Computed values

* Sc3TaO in Pm-3m: DFT-LDA (remark: without LO-TO splitting) ω_max(Γ) 451 1/cm
* orthorhombic TaIr2 in Cmcm, #63: PET-OMat-S (machine-learned potential) (remark: without LO-TO splitting) ω_max(Γ) 155 1/cm
* tetragonal Ba2Sr2Cu in P4/mmm, #123: rMS-RPBEl cell volume per atom 52.7 Å³ per atom
* monoclinic MgZnHgCl6 in Cm, #8: LDA+U conduction-band effective mass 0.46 m0
* BeZnPb2Sb3P in P1: PET-OMat-S (machine-learned potential) G_VRH 20.30 GPa, modulus of elasticity (Hill average) 52.72 GPa, Voigt-Reuss-Hill Poisson ratio ν_VRH 0.299, polycrystalline P-wave velocity 3.366 km s⁻¹, aggregate shear-wave velocity V_S 1.803 km s⁻¹, Debye characteristic temperature from elastic data 194.2 K
* monoclinic Ba2BiSbO6, +3% uniaxial strain along [100]: GGA-PBEsol (remark: without LO-TO splitting) ω_max(Γ) 648 1/cm
* tetragonal Cs2NbOF5 in I4mm, #107: optB88-vdW calculated E_gap 4.51 eV
* orthorhombic CaAg4P2 in Cmmm, #65, +0.8% biaxial strain in the (001) plane: PET-MAD-S 1.6 (machine-learned potential) cell volume per atom 18.6 Å³ per atom